Calculated properties

Within r2SCAN, La2ZnIn in Fm-3m is found to have a net spin moment of 0.2 μB/atom.
Sc2TiS4 in C2/m was studied in r2SCAN, where its net spin moment equals 0.0 μB/atom.
TlAgF5 in Immm was studied in r2SCAN, where its net spin moment equals 0.0 μB/atom.
Within r2SCAN, CsPuO2 in R-3m is found to have a net spin moment of 1.2 μB/atom.
Within r2SCAN+U, Mn7CrO16 in P2/m is found to have a net spin moment of 1.0 μB/atom.
La2FeAgC in P4/mmm was studied in r2SCAN, where its net spin moment equals 0.0 μB/atom.
Within r2SCAN+rVV10, 2H-VTe2 is found to have a net spin moment of 0.0 μB/atom.
Co7Zn in Fm-3m was studied in r2SCAN, where its net spin moment equals 1.6 μB/atom.
CsKPuF6 in P-31c was studied in r2SCAN+U, where its net spin moment equals 0.4 μB/atom.
MgNpO4 in Cmmm was studied in r2SCAN, where its net spin moment equals 0.0 μB/atom.
Mg2TiZn6 in P6/mmm was studied in r2SCAN, where its net spin moment equals 0.1 μB/atom.
Within r2SCAN, FePd9Ag2 in P4/mmm is found to have a net spin moment of 0.5 μB/atom.